formula & method & shortest bond from adsorbate Si to surface Ru [Å] & shortest bond from adsorbate I to surface Ru [Å] & F-Si bond length within the adsorbate [Å] & Si-I bond length within the adsorbate [Å] \\
\hline
SiF2I* on mixed Ru/Si-terminated RuSi(110) (CsCl structure) & rev-vdW-DF2 & 2.34 & 2.80 & 1.61 & 2.65 \\